Computed values

* B2 Fe5 Si1 [I4/mcm], at 600 K: r2SCAN (remark: metallic, and in good metals electrons carry most of the heat; by PBEsol, their part is 11 W/(m K) at 300 K; the lattice part leaves out scattering by electrons, so may be too high) κL,a 7.2 W/(m·K), κ_lat (b axis) 7.2 W/(m·K), lattice part of the thermal conductivity along c 7.3 W/(m·K)
* Tb(SeO3)Cl [Pnma], at 300 K: r2SCAN 100 × F_cubic/F_harmonic at classical thermal displacements 16, percentage contribution of four-phonon processes to the scattering of heat-carrying phonons 23, percentage of lattice thermal conductivity from wave-like tunnelling 12
* H5 K3 Pd1 [P4/mbm], electron transport: r2SCAN with spin–orbit coupling Seebeck coefficient S at T = 300 K and doping concentration 1e+18 cm⁻³ -557 μV K⁻¹, Seebeck coefficient S at T = 300 K and doping concentration 1e+19 cm⁻³ -361 μV K⁻¹, Seebeck coefficient S at T = 300 K and doping concentration 1e+20 cm⁻³ -183 μV K⁻¹, Seebeck coefficient S at T = 300 K and doping concentration 1e+21 cm⁻³ -59 μV K⁻¹
* Ag1 Au1 Se1 [Cmcm]: r2SCAN highest polar LO phonon frequency 235 1/cm
* antifluorite Be₂C: r2SCAN Be root mean square displacement (1D RMSD) at 298 K 0.066 angstrom, C root mean square displacement (1D RMSD) at 298 K 0.053 angstrom
* Rb2SnAs2 [Ibam]: HSE06 electronic dielectric constant 5.72, optical refractive index 2.39, birefringence Δn 0.559, reflectance in the transparent region below the gap 0.168, clamped-ion polarisability 26.2 Å³ per formula unit
* GaAl3N4 [Pmn21]: r2SCAN rms displacement of Ga along the a axis at 298 K 0.055 angstrom, rms vibrational amplitude of Ga in the b direction at 298 K 0.055 angstrom, root-mean-square displacement of gallium along the c axis at 298 K 0.057 angstrom, rms displacement of Al along the a axis at 298 K 0.055 angstrom, rms vibrational amplitude of Al in the b direction at 298 K 0.055 angstrom, root-mean-square displacement of aluminum along the c axis at 298 K 0.057 angstrom
* Ba1 Na2 O6 Si2 [P2₁]: r2SCAN calculated nonpolar reference bandgap 4.76 eV